Simulation summary

GGA-PBE run on ordered Mg₀.₇₅Hg₀.₂₅S₀.₂₅Te₀.₇₅ (space group P3m1) (remark: doubtful: it includes the strain energy of another functional's geometry) finished: ΔHf = -0.76 eV per atom
GGA-PBE run on ordered Ba₀.₅Sr₀.₅HfO₃ (space group P4/mmm) finished: ΔHf = -3.39 eV per atom
r²SCAN run on Mo8Se3Te (space group P3m1) (remark: doubtful: it includes the strain energy of another functional's geometry) finished: ΔHf = 0.28 eV per atom
GGA-PBE run on MgHgAsBr (space group P3m1) finished: ΔHf = -0.46 eV per atom